Simulation summary

PBEsol+DMFT gives AlNi2Ti [Fm-3m] a largest persistent d-electron local moment in the paramagnet of 0.115 μB, a highest instantaneous on-site magnetic moment of the d electrons of 1.605 μB and a m*/m_band of 1.294.